DFT results

When intermetallic YNiZn₃ (P2₁/m, No. 11) is calculated with PBEsol, the shortest interatomic distance is 2.369 Å. We ran PBEsol on nickel cobalt selenide (NiCo₂Se₄) (C2/m, No. 12) and found that its shortest interatomic distance is 2.319 Å. When Sc4GeO8 (C2/m) is calculated with HSE06, the shortest interatomic distance is 1.873 Å. When intermetallic Ti₃CuAl₂ (P2/m, No. 10) is calculated with r2SCAN, the shortest interatomic distance is 2.719 Å. We ran PBEsol on intermetallic Fe₅Ni₇ (C2/m, No. 12) and found that its shortest interatomic distance is 2.442 Å. We ran r2SCAN on Au3Sn2Ge2 (C2/m) and found that its shortest interatomic distance is 2.493 Å. We ran HSE06 on intermetallic Ba₃Sc₂Bi₄ (C2/m, No. 12) and found that its shortest interatomic distance is 2.795 Å. We ran HSE06 on zinc zirconium fluoride (Zn₂ZrF₈) (C2/m, No. 12) and found that its shortest interatomic distance is 1.974 Å. When NaAsS₂ (C2/c, No. 15) is calculated with HSE06, the shortest interatomic distance is 2.242 Å. We ran r2SCAN on iridium tin selenide (IrSnSe) (P2₁/c, No. 14) and found that its shortest interatomic distance is 2.462 Å. When barium silver fluoride (BaAgF₆) (C2/m, No. 12) is calculated with r2SCAN, the shortest interatomic distance is 1.927 Å. We ran r2SCAN on Sc₆As₂S (C2/m, No. 12) and found that its shortest interatomic distance is 2.501 Å. We ran r2SCAN on Zr₆N₅O (C2/m, No. 12) and found that its shortest interatomic distance is 2.205 Å. When In₂PSb (Cm, No. 8) is calculated with HSE06, the shortest interatomic distance is 2.553 Å. When intermetallic Ta₈Nb₃ (C2/m, No. 12) is calculated with r2SCAN, the shortest interatomic distance is 2.824 Å. When intermetallic Y₃Sc₇ (C2/m, No. 12) is calculated with r2SCAN, the shortest interatomic distance is 3.320 Å. We ran HSE06 on lead cadmium sulfide (PbCd₃S₄) (Cm, No. 8) and found that its shortest interatomic distance is 2.505 Å. We ran HSE06 on CuGaOS (P2₁/c, No. 14) and found that its shortest interatomic distance is 1.853 Å. When intermetallic Pd₂AuSn₄ (C2/m, No. 12) is calculated with r2SCAN, the shortest interatomic distance is 2.691 Å. We ran r2SCAN on ScNb2O6 (P21/c) and found that its shortest interatomic distance is 1.922 Å. When IrPt2B2 (C2/m) is calculated with r2SCAN, the shortest interatomic distance is 1.989 Å. We ran r2SCAN on intermetallic Ag₂Al (C2/m, No. 12) and found that its shortest interatomic distance is 2.786 Å. When Pt5Cu (C2/m) is calculated with r2SCAN, the shortest interatomic distance is 2.694 Å. When lead copper fluoride (PbCuF₄) (C2/m, No. 12) is calculated with PBEsol, the shortest interatomic distance is 1.903 Å.